Compound  Symmetry  Functional  Remark  Net moment [μB/atom]
Ba3OTe2  Pnma  r2SCAN meta-GGA  -  0.00
Zr₃Ba₄O₁₀  I4/mmm, no. 139  HSE06 hybrid DFT  -  0.00
ZrNi2Zn3  P6/mmm  r2SCAN meta-GGA  -  0.00
Nb₅Ti  Cmmm, no. 65  r2SCAN meta-GGA  -  0.00
BaNiO3  P63cm  r2SCAN+U  -  0.00
Ir₂Sc₇Te₂  Imm2, no. 44  r2SCAN meta-GGA  -  0.00
Ni₂AgSeO₆  P1, no. 1  r2SCAN+U  the magnetic order is undecided  0.10
AgNa₅I₄  I4/mmm, no. 139  r2SCAN+rVV10  -  0.00
Nd5CoTe2  Pbam  r2SCAN meta-GGA  4f moments left out  0.00
CrZnN₂  Pna2₁, no. 33  r2SCAN meta-GGA  -  0.50
Ba3CdO  I4/mcm  r2SCAN+rVV10  -  0.00
rubidium pyroselenite (Rb₂Se₂O₅)  P1, no. 1  HSE06+D3  -  0.00
InY₂Se  Cmcm, no. 63  r2SCAN meta-GGA  -  0.00
Li2MgGeO4  Pc  r2SCAN meta-GGA  -  0.00
Ti₃ZrGe₂  I4mm, no. 107  r2SCAN meta-GGA  -  0.00
Cu₅Na₈O₁₀  Cm, no. 8  r2SCAN meta-GGA  -  0.00
ZnRbCl₃  Cmc2₁, no. 36  r2SCAN+rVV10  -  0.00
PdBaSi  P2₁3, no. 198  r2SCAN meta-GGA  -  0.00
CdLaAsO  P4/nmm, no. 129  r2SCAN meta-GGA  -  0.00
Ba2CdSe3  Pnma  r2SCAN+rVV10  -  0.00
Sc₂Y₃Ge₃  P6₃/mcm, no. 193  r2SCAN meta-GGA  the magnetic order is undecided  0.09
AlFeSr₂O₆  Fm3̄m, no. 225  r2SCAN+U  -  0.00
Ga₇PdPr₂  P4̄m2, no. 115  GGA-PBEsol  4f moments left out  0.00
Al2SiTe  Pna21  r2SCAN meta-GGA  -  0.00